When Os₈Al₄Ge₃Si₆(21-1) surface [C2/c, #15] is calculated with DFT (r2SCAN), the surface energy per unit area is 2.22 J/m^2.